First-principles data

Compound; Symmetry; Method; Mean interband ε2 from 800 to 2500 nm
tetragonal CoRuSe2; P-4m2; r2SCAN+rVV10; 13
hexagonal BaGa6La2; P6/mmm; r2SCAN; 22
orthorhombic AgCa2Ge2Si; Fmmm; r2SCAN; 14
CaNi4Cu; P-6m2; r2SCAN; 39
hexagonal GeN2SSc4; P-6m2; r2SCAN; 22
tetragonal Co2NNiPt; P4/mmm; r2SCAN; 38
Zr5Ga3O; P63/mcm; r2SCAN; 31
tetragonal Co4Ge4ScSn2; I-42m; r2SCAN; 15
tetragonal CoGa5Rh4; P4/mmm; r2SCAN; 28
rhombohedral Ni9Ti2Zr; R3m; r2SCAN; 36
trigonal OSeV; P3m1; r2SCAN+rVV10; 21
hexagonal AsC2PTa4; P-6m2; r2SCAN; 30